Simulation summary

According to DFT (LDA), Al2TeSe [R3m] has an average electron effective mass of 0.36 m₀.
According to DFT-PBEsol, CaYGaO$_{4}$ [I4mm, No. 107] has an average electron effective mass of 0.62 m₀.
At the DFT-PBE level, Ag$_{6}$STeCl$_{2}$ [C2, No. 5] shows an average electron effective mass of 0.13 m₀.
According to PW91, a sheet of GeSe (+3% biaxial strain in its plane) has an average electron effective mass of 0.26 m₀.
According to DFT-PBEsol, NaScF4 [P-6] (-1% biaxial strain in the (11-20) plane) (remark: doubtful) has an average electron effective mass of 8.45 m₀.
At the MS2 level, GeTiO3 [Amm2] shows an average electron effective mass of 1.59 m₀.
At the DFT (LDA) level, ordered SrZr$_{0.5}$Hf$_{0.5}$O$_{3}$ [P4/mmm, No. 123] shows an average electron effective mass of 0.47 m₀.
According to DFT-PBE, β-NaHSO$_{4}$ (shear strain of +2.4% between the [100] and [010] directions) has an average electron effective mass of 0.56 m₀.